rev-vdW-DF2 gives MgNiSn2H6 (Amm2) an enthalpy of formation of 0.19 eV per atom.
DFT-LDA gives YSc3AlN5 (Cm) (remark: doubtful: it includes the strain energy of another functional's geometry) an enthalpy of formation of -2.28 eV per atom.
PET-OMAD-S (machine-learned potential) gives orthorhombic LiCuB₂C₂ (Imm2, No. 44) an enthalpy of formation of -0.08 eV per atom.
DFT (PBEsol) predicts that tetragonal Sr₂NbSnO₆ (I4/m, No. 87) has an enthalpy of formation of -2.60 eV per atom.
optB88-vdW predicts that monoclinic Pb₄S₂SeTe (Pm, No. 6) has an enthalpy of formation of -0.63 eV per atom.
r²SCAN+D3(BJ) predicts that Au3AlGa2S3Se3 (Cm) has an enthalpy of formation of -0.38 eV per atom.
DFT-LDA predicts that orthorhombic NbW₂ReS₈ (Pmm2, No. 25) (remark: doubtful: it includes the strain energy of another functional's geometry) has an enthalpy of formation of -0.97 eV per atom.
rev-vdW-DF2 predicts that V3O4 (Fd-3m) (remark: doubtful: it includes the strain energy of another functional's geometry) has an enthalpy of formation of -2.22 eV per atom.
PBE+U predicts that monoclinic NiAs₂V₂O₈ (P2₁/c, No. 14) has an enthalpy of formation of -1.83 eV per atom.
PBE+D3(BJ) predicts that trigonal Re₂SSe₃ (P-3m1, No. 164) has an enthalpy of formation of -0.17 eV per atom.
PET-OMAD-S (machine-learned potential) gives BiAlS3 (R3c) an enthalpy of formation of -0.69 eV per atom.
SevenNet-l3i5 (machine-learned potential) predicts that trigonal WMoSe₂Te₂ (P3m1, No. 156) (remark: doubtful: it includes the strain energy of another functional's geometry) has an enthalpy of formation of -0.38 eV per atom.